PBEsol gives Mg3Mn3Se4Te2 (space group P3m1, trigonal) (remark: not the ground state) a largest local magnetic moment (spin contribution) of 4.350 μB.
rSCAN predicts that In2Pt2Sn (space group P-3m1, trigonal) has a near-Fermi-level density of states (DOS, window half-width ≈ 0.2 eV) of 0.302 states/eV per atom.
r2SCAN predicts that KRbAuBr3I (space group Pm) has a near-Fermi-level density of states (DOS, window half-width ≈ 0.2 eV) of 0.402 states/eV per atom.
LAK predicts that InB3N4 (space group P-43m) has a directionally averaged hole effective mass (harmonic mean) of 0.837 m_e.